Simulation summary

| Formula | Symmetry | System | Theory | Remark | Result |
|---|---|---|---|---|---|
| orthorhombic ZrSi2 | Cmcm, no. 63 | vacancy-mediated migration of Cu, on Si's site, paired with a Si vacancy, axes c < a < b, rich limits from the pure elements or spontaneous vacancy formation, competing phases ignored | DFT (r2SCAN) | this method missed its lab check; diffusion in real samples may be far faster | Zr-rich activation energy for diffusion via equilibrium vacancies 1.47 eV; Si-rich activation energy for diffusion via equilibrium vacancies 2.27 eV |
| orthorhombic TiSi2 | Cmcm, no. 63 | vacancy-mediated migration of Hf, substituting for Ti, with an Ti vacancy partner, cell setting a < c < b, rich conditions bounded by the elemental phases or by spontaneous vacancy formation, other compounds neglected | DFT (r2SCAN) | this method missed its lab check; diffusion in real samples may be far faster | Ti-rich activation energy for diffusion via equilibrium vacancies 8.30 eV; Si-rich activation energy for diffusion via equilibrium vacancies 6.88 eV |
| tetragonal AlTiN2 | I4_1/amd, no. 141 | vacancy-mediated migration of In, ordered alloy, substitutional on the N site, paired with a N vacancy | DFT (r2SCAN) | this method missed its lab check; an upper bound; diffusion in real samples may be far faster | activation energy of diffusion with equilibrium vacancies, referenced to N2 5.92 eV |
| orthorhombic Ni2Si | Pnma, no. 62 | vacancy-mediated migration of Ru, substitutional on the Ni site, paired with a Ni vacancy, b < a < c setting, chemical potentials limited by the elemental phases or spontaneous vacancy formation, competing compounds neglected | DFT (r2SCAN) | this method missed its lab check; diffusion in real samples may be far faster | Ni-rich activation energy for diffusion via equilibrium vacancies 2.51 eV; Si-rich activation energy for diffusion via equilibrium vacancies 1.72 eV |
| cubic AlOs | Pm-3m, no. 221 | vacancy-mediated migration of Be, Al sublattice, paired with V_Al, rich limits at the elemental references or the onset of spontaneous vacancy formation, other compounds not considered | DFT (r2SCAN) | this method missed its lab check; an upper bound; diffusion in real samples may be far faster | Os-rich activation energy for diffusion via equilibrium vacancies 5.94 eV; Al-rich activation energy for diffusion via equilibrium vacancies 6.83 eV |
| tetragonal MoSi2 | I4/mmm, no. 139 | vacancy-mediated migration of Re, Mo sublattice, paired with V_Mo, rich limits at the elemental references or the onset of spontaneous vacancy formation, other compounds not considered | DFT (r2SCAN) | this method missed its lab check; may not be converged with the cell's size; a structure wasn't relaxed in its final electronic state; an upper bound; diffusion in real samples may be far faster | Mo-rich activation energy for diffusion via equilibrium vacancies 10.36 eV; Si-rich activation energy for diffusion via equilibrium vacancies 8.95 eV |
| hexagonal AlTi2C | P6_3/mmc, no. 194 | vacancy-mediated migration of La, Al-site substitutional–vacancy pair, vacancy also on the Al site | RPBE on r2SCAN geometries | the same calculation in r2SCAN missed its lab check; diffusion in real samples may be far faster | activation energy for diffusion including the vacancy formation energy relative to bulk aluminum 3.09 eV |